Simulation summary

(0001) surface of ruthenium with every fcc hollow occupied by one hydrogen atom, surface Ru atom (bonded to H and 9 Ru, and to O of the adsorbate; level with the adsorbate-free surface's top heavy atom) beside reacted O3 (split into H2O2 (with H2 from the slab, on Ru) and O (on Ru)), θ = 0.99 nm⁻² / r²SCAN on r²SCAN+rVV10 geometries (remark: other products may be lower) / Ru Bader charge (ground state): 0.28 e / q<sub>Bader</sub>(Ru) with the core hole (hole charge included): -0.04 e